Ag1 Hg1 Rb1 Te2 (C2/m, no. 12) by PBEsol => formation energy -0.42 eV per atom
Al1 Ca1 Pt1 (Pbcm, no. 57) by HSE06 => calculated band gap 0.00 eV
Ag2 Cu3 Pt1 (R3m, no. 160) by EAM (force field) => volume 14.2 Å³ per atom
LaBi3 (I4/mmm), (100) surface, 11.8 Å film by r2SCAN => surface energy 0.55 J/m²
Ca1 Co1 Ga4 (P2₁/m, no. 11), neutral missing calcium atom, 24-atom cell, from the pure elements by PBEsol => formation energy 2.96 eV
PdNi2P (Cmcm), (001) surface, 9.7 Å film by HSE03 => density of states within about 0.2 eV of the Fermi level 0.426 states/eV per atom
Mn1 O4 Ti1 (Cccm, no. 66), neutral missing titanium atom, 36-atom cell, from the pure elements by PBEsol => formation energy 11.56 eV
ordered Mg₀.₂Cd₀.₈Se₀.₄Te₀.₆ (R3m, no. 160), (112̄0) surface, 8.9 Å film by PET-MAD-S 1.6 (machine-learned potential) => surface energy 0.30 J/m²
Cu1 Lu1 O2 (R3̄m, no. 166), (112̄0) surface, 6.8 Å film by r²SCAN+rVV10 => surface energy 1.33 J/m²
Br5 Cs2 Tl3 (C2/m, no. 12), sulfur-for-bromine substitution (next to 2 Tl), 1 in 15 by HSE06 => lattice constant a 17.21 Å, lattice constant b 4.911 Å, lattice constant c 12.36 Å, mean distance from the doped site to its 2 nearest neighbours 2.745 Å, change in volume per atom -1.626 %
Co1 Ni1 Pd1 Pt1 (I4̄m2, no. 119), (100) surface, 3.8 Å film by HSE06 (remark: doubtful) => work function 4.80 eV
Ba4SrCa3Te8 (R-3m) by r²SCAN+rVV10 (remark: doubtful: it includes the strain energy of another functional's geometry) => energy of mixing from BaSrTe2 and BaCaTe2 in the R-3m structure 3.919 meV/atom
Rh1 Ta8 (I4/mmm, no. 139), (100) surface, 9.7 Å film by PBEsol => surface energy 3.31 J/m²
W2MoAl (Ama2), Fe substituting for Mo, 1 in 8 by HSE06 => density of states within about 0.4 eV of the Fermi level 0.363 states/eV per atom
AgGaTe2 (P-4m2), neutral Ga interstitial, 32-atom cell, from the pure elements by PET-OMat-S (machine-learned potential) => formation energy 0.87 eV
Cs2 Li2 Se4 Ti1 (C222, no. 21) by r2SCAN => onset of strong absorption (10 per μm) 2.807 eV, reflectance at 589 nm 17.00 %, refractive index at 589 nm 2.403, extinction coefficient at 589 nm 0.000, refractive index at 193 nm 1.978, extinction coefficient at 193 nm 0.993
As3 In6 P2 Sb1 (P3m1, no. 156) by LDA => density of states within about 0.4 eV of the Fermi level 0.497 states/eV per atom
Hf2 Se10 Ti1 V2 (P3̄m1, no. 164), neutral vanadium-on-hafnium antisite, 45-atom cell, from the pure elements by rVV10 => formation energy 1.95 eV
Br2 Cl2 Mn1 (P1̄, no. 2), neutral hydrogen at an interstitial site, 30-atom cell by r²SCAN+rVV10 => calculated widest gap near the Fermi level 0.371 eV, calculated gap between filled and empty levels 0.371 eV
Ge1 Ir1 (Pnma, no. 62), (100) surface, 5.6 Å film by HSE06 (remark: doubtful: it includes the strain energy of another functional's geometry) => surface energy 2.42 J/m²
Mo1 Nb1 S2 Se2 (C2/m, no. 12), 2D sheet, 1 layer by rVV10 (remark: doubtful) => work function 5.76 eV
P1 Pt6 Y2 (R3̄m, no. 166) by HSE06 => density of states within about 0.2 eV of the Fermi level 0.275 states/eV per atom
FeCo5Ga2 (I4/mmm), Al substituting for Ga, 1 in 8 by PET-OMat-S (machine-learned potential) => substitution energy -0.60 eV
Al1 B1 Ga2 N8 Sc4 (P1, no. 1) by r2SCAN => mean distance from B to its 6 nearest neighbours 1.997 Å
Ag1 La1 Y4 (P4/mmm, no. 123) by PBEsol => elastic constant C33 50.05 GPa, elastic constant C44 33.71 GPa, Poisson's ratio (Hill average) 0.298, longitudinal speed of sound in a polycrystal 3.553 km/s, transverse speed of sound in a polycrystal 1.907 km/s, elastic Debye temperature 206.3 K
Bi2 Nb4 Si1 (I4/mcm, no. 140), (101) surface, 11.1 Å film by GAM => work function 3.80 eV
Zr2Nb2Pd (I4/mmm), (101) surface, 6.5 Å film by BEEF-vdW (remark: doubtful: it includes the strain energy of another functional's geometry) => surface energy 2.24 J/m²
Li1 Nb3 O8 (P2₁/m, no. 11), cadmium-for-lithium substitution, 1 in 4 by PBEsol (remark: doubtful: it relaxed to a cell whose proportions differ from the given one's by over 8%) => substitution energy 3.29 eV
Fe1 Sn2 (I4/mcm, no. 140) by HSE12s (remark: not the ground state) => density of states within about 0.4 eV of the Fermi level 0.378 states/eV per atom, spin polarisation near the Fermi level -6.30 %, largest spin moment on one atom 3.206 μB; vs expt.: ordered moment 1.6 μB (tetragonal, for Fe, neutron diffraction)
Ag6 Pd2 Pt1 (C2/m, no. 12) by PBEsol => shear modulus (Hill average) 47.90 GPa, Young's modulus (Hill average) 129.9 GPa, Poisson's ratio (Hill average) 0.356, longitudinal speed of sound in a polycrystal 4.185 km/s, transverse speed of sound in a polycrystal 1.978 km/s, elastic Debye temperature 263.5 K
Al1 Cu1 Pt2 (P4/mmm, no. 123) by LDA (VWN) => density of states within about 0.4 eV of the Fermi level 0.214 states/eV per atom
Li1 Ni2 Si1 (Fm3̄m, no. 225) by HSE06 => density of states within about 0.4 eV of the Fermi level 0.427 states/eV per atom